Computed values

We ran r2SCAN+rVV10 on the band of the O-H stretch of hydrogen-bonded OH bonded to Si (mixed with the C-H stretch of CH3 bonded to N; the 3rd highest in wavenumber of 3 such; one mode per cell) at the reacting site before the step O-H* + O-SiMe2(NMe2)* → (O)2SiMe2* + HNMe2 (earlier: SiMe2(NMe2)2 binds at O-H and loses NMe2 as HNMe2) on amorphous SiO₂ surface with 4.1 OH groups per nm² (1.5 nm² cell) (remark: such values missed their lab check in r2SCAN+rVV10; one small patch, and a learned potential made the glass; rough for a hydrogen-bonded group) and found that its anharmonic wavenumber (Morse estimate) is 2728 cm-1.
When the band of the N-H stretch of hydrogen-bonded NH2 bonded to two Si (the higher in wavenumber of 2 such; one mode per cell) at the reacting site before the step N-MoF5* + NH3 → N-MoF4(NH2)* + HF (earlier: MoF6 binds at N-H and loses F as HF; one surface proton had also moved) on (0001) surface of β-Si₃N₄ bearing 6.0 NH₂ and 6.0 NH per square nanometer (1.5 nm² cell) is calculated with r2SCAN+rVV10 (remark: such values missed their lab check in r2SCAN+rVV10; rough for a hydrogen-bonded group), the anharmonic wavenumber (Morse estimate) is 2767 cm-1.